Simulation summary

compound & symmetry & case & method & remark & log10 of the solubility in F atoms per host atom (100 °C) & log10 of the solubility in F atoms per host atom (400 °C) & log10 of the solubility in F atoms per host atom (800 °C) \\
\hline
Ta & Im-3m & bound vacancy–fluorine pair, equilibrium vacancies, 1 bar F2, compound formation excluded & RPBE on rescaled r2SCAN geometries & not checked against measurements & -2.5 & -2.8 & -2.8 \\